Simulation summary

| crystal | symmetry | case | functional | remark | result |
|---|---|---|---|---|---|
| Ni6In2N | P4/mmm, no. 123 | - | WC | - | density of electronic states g(E) within roughly 0.4 eV on either side of the Fermi level 0.773 states/eV per atom |
| MoMn2Co | Fm-3m, no. 225 | V_Mo[0] defect, periodic cell with 32 atoms | PBEsol | doubtful | density of electronic states g(E) within roughly 0.4 eV on either side of the Fermi level 0.788 states/eV per atom; electron spin polarization in an energy window around EF 25.70 %; total magnetization of the cell 41.29 μB; max. atomic spin moment ms 2.371 μB |
| Hf6VAs2 | P31m, no. 157 | Nb_Hf defect (12-fold site), sublattice concentration 1/18 | OFR2 | - | density of electronic states g(E) within roughly 0.4 eV on either side of the Fermi level 0.743 states/eV per atom |
| Co2Al3Si | Fd-3m, no. 227 | Pd_Co defect, sublattice concentration 1/8 | HSE06 | - | density of electronic states g(E) within roughly 0.4 eV on either side of the Fermi level 0.302 states/eV per atom |
| β′-Mg9Si5 | - | Ge_Si defect (site 2 of 3), sublattice concentration 1/10 | optPBE-vdW | - | density of electronic states g(E) within roughly 0.4 eV on either side of the Fermi level 0.108 states/eV per atom |
| NbMo5 | C2/m, no. 12 | - | r2SCAN+SOC | - | density of electronic states g(E) within roughly 0.4 eV on either side of the Fermi level 0.542 states/eV per atom |
| NbGeTe4 | - | 2D form | r2SCAN | - | density of electronic states g(E) within roughly 0.4 eV on either side of the Fermi level 0.355 states/eV per atom |
| NiAs-type aluminium arsenide | - | Zr_Al defect, sublattice concentration 1/18 | r2SCAN | doubtful | density of electronic states g(E) within roughly 0.4 eV on either side of the Fermi level 0.122 states/eV per atom |
| NiAl2 | I4/mmm | - | HSE06 | - | density of electronic states g(E) within roughly 0.4 eV on either side of the Fermi level 0.302 states/eV per atom |
| Mg2LaAg | F-43m, no. 216 | Mg_La[0] defect, periodic cell with 64 atoms | LDA | - | density of electronic states g(E) within roughly 0.4 eV on either side of the Fermi level 0.663 states/eV per atom |
| RuNi2Al3 | P-3m1, no. 164 | Al_Ru[0] defect, periodic cell with 36 atoms | PBEsol | - | density of electronic states g(E) within roughly 0.4 eV on either side of the Fermi level 0.465 states/eV per atom |
| IrCo5Al2 | Amm2, no. 38 | V_Ir[0] defect, periodic cell with 32 atoms | r2SCAN | - | density of electronic states g(E) within roughly 0.4 eV on either side of the Fermi level 0.819 states/eV per atom; electron spin polarization in an energy window around EF -62.76 %; total magnetization of the cell 33.06 μB; max. atomic spin moment ms 1.971 μB |
| Cu3AgHf2P4 | Cm, no. 8 | - | r2SCAN | - | density of electronic states g(E) within roughly 0.4 eV on either side of the Fermi level 0.126 states/eV per atom; excess enthalpy over a mechanical mixture of P-3m1 Cu2HfP2 and P-3m1 Ag2HfP2 37.31 meV/atom |
| Ti3Cu2O | P4132, no. 213 | V_Ti[0] defect, periodic cell with 24 atoms | HSE06 | - | density of electronic states g(E) within roughly 0.4 eV on either side of the Fermi level 0.619 states/eV per atom |
| Ga4AlAsSb4 | R3m, no. 160 | Ge_Ga defect (site 4 of 4), doped with 8.33% germanium | LDA | - | density of electronic states g(E) within roughly 0.4 eV on either side of the Fermi level 0.132 states/eV per atom |
| HfPdZn4 | P6/mmm, no. 191 | - | PBEsol | - | density of electronic states g(E) within roughly 0.4 eV on either side of the Fermi level 0.339 states/eV per atom |
| NbNi2Al | P63/mmc, no. 194 | Ga_Al defect, sublattice concentration 1/8 | r2SCAN | - | density of electronic states g(E) within roughly 0.4 eV on either side of the Fermi level 0.529 states/eV per atom |
| CaCuAs | P-6m2, no. 187 | V_Ca[0] defect, periodic cell with 24 atoms | r2SCAN+D3(BJ) | - | density of electronic states g(E) within roughly 0.4 eV on either side of the Fermi level 0.251 states/eV per atom |
| Nb3Au2 | I4/mmm, no. 139 | Ga_Au defect, sublattice concentration 1/10 | HSE06 | - | density of electronic states g(E) within roughly 0.4 eV on either side of the Fermi level 0.456 states/eV per atom |
| Ti3Mo5 | Im-3m, no. 229 | - | PBEsol | - | density of electronic states g(E) within roughly 0.4 eV on either side of the Fermi level 1.169 states/eV per atom |
| PtPdV6Si4 | Pm | - | r2SCAN | - | density of electronic states g(E) within roughly 0.4 eV on either side of the Fermi level 0.659 states/eV per atom |
| Mg6Sn5Bi | C2/m, no. 12 | Ge_Sn defect (site 3 of 3), sublattice concentration 1/10 | LDA | - | density of electronic states g(E) within roughly 0.4 eV on either side of the Fermi level 0.410 states/eV per atom |
| TaRuCoAl | F-43m, no. 216 | Si_Al defect, sublattice concentration 1/8 | HSE06 | - | density of electronic states g(E) within roughly 0.4 eV on either side of the Fermi level 0.257 states/eV per atom; electron spin polarization in an energy window around EF 99.30 %; total magnetization of the cell 9 μB; max. atomic spin moment ms 1.565 μB |
| W4MoO12 | I4/mmm | - | HISS | - | density of electronic states g(E) within roughly 0.4 eV on either side of the Fermi level 0.180 states/eV per atom; electron spin polarization in an energy window around EF 57.22 %; max. atomic spin moment ms 0.944 μB |